Simulation summary

Q: What does r2SCAN meta-GGA give for AlCo$_{2}$Cu [I4/mmm]?
A: The heat of formation is -0.12 eV per atom.

Task: estimate the r2SCAN meta-GGA result for Nb$_{2}$Ni$_{3}$Si [P4$_{3}$32].
Answer: mean E$_{vac}$ for a set of vacancies 2.36 eV